DFT results

| Formula | Space group | Case | experiment | Method | Calculated E_gap [eV] |
|---|---|---|---|---|---|
| m-hafnium(IV) oxide | - | geometry: r2SCAN | band gap 6.0 eV (monoclinic, approximate) | G₀W₀@r2SCAN, plus r2SCAN's shift by spin-orbit coupling | 6.2 |
| Bi₂Sr₂O₅ | Pnma, No. 62 | - | - | HSE06, corrected for spin-orbit coupling | 3.2 |